Computed values

## Ta₂NbW₅ (space group Cmmm)
PET-OMAD-S (machine-learned potential) results
VRH shear modulus G: 82.19 GPa
isotropic Young's modulus in the Voigt–Reuss–Hill (VRH) scheme: 221.8 GPa
maximum zone-centre phonon frequency ω_max of the modelled cell: 241.0 cm-1
configurational energy (I4/mmm ordering taken as zero): 2.362 meV/atom
ν_H: 0.349
polycrystalline longitudinal sound velocity: 4.503 km/s